Calculated properties

| compound | symmetry | functional | remark | result |
|---|---|---|---|---|
| SbP3O4F4 | No. 1 | r²SCAN+D4 | - | me* 0.94 m₀ |
| Cd2AlAsN4 | No. 31 | GGA-PBEsol | doubtful | reciprocal of the direction-averaged inverse hole effective mass 1.165 m₀ |